{"compound": "4H-polytype SiC(000-1) with a single H on each top C atom, after it has adsorbed 6.1 H per nm²", "system": "0.98 nm² slab cell", "method": "r2SCAN+rVV10", "remark": "a rebuilt layer, which a real surface needn't reach; on the hexagonally stacked one of this polytype's two terraces", "mean Bader charge before the modification, lifted surface Si bonded to 3 H of the added atoms [e]": 2.91, "mean Bader charge of lifted surface Si bonded to 3 H from the added atoms, after modification [e]": 2.80, "mean interatomic distance r(Si–C) in the unmodified structure for back bonds that remain intact when surface Si binds 3 added H and is lifted [Å]": 1.873, "avg. Si–C backbond length, post-modification (intact bonds only, raised surface Si with 3 added H attached) [Å]": 1.860}
{"compound": "7.5 HCl/nm² adsorbed on hydroxylated monoclinic ZrO₂(001) with an initial bridging-OH coverage of 7.5 nm⁻²", "system": "1.07 nm² slab cell", "method": "r2SCAN+rVV10", "remark": "a rebuilt layer, which a real surface needn't reach", "avg. Bader partial charge prior to modification, surface O binding 1 added H [e]": -1.25, "average Bader charge on surface O atoms with 1 added H, after surface modification [e]": -1.30, "pre-modification average O–Zr back-bond distance (bonds that remain unbroken) at surface O sites that bind 1 added H [Å]": 1.991, "mean O–Zr back-bond length after modification, intact back bonds of surface O bonded to 1 added H [Å]": 2.110}